formula	symmetry	case	functional	calculated largest eigenvalue gap in the neighborhood of the Fermi level [eV]	calculated highest occupied to lowest unoccupied eigenvalue gap [eV]
BaSrCl4	R-3m	-	HSE	6.535	6.535
half-Heusler TiIrAs	-	-	GW (G₀W₀@r2SCAN)	0.938	0.938
Mg₃CdSn₂O₈	#12	silicon-for-tin substitution, 1 out of 4	GGA-PBEsol	1.462	1.462
KMg₄Sb₃	#123	-	r2SCAN0	1.966	1.966